DFT results

PET-OMAD-S (machine-learned potential) predicts that WSnTe2Se2 (P-1) (remark: doubtful: the cell and its end members may not have kept one structure) has an energy relative to the composition-weighted average of WSnTe4 and WSnSe4 in their Imma forms of 5.94 meV/atom.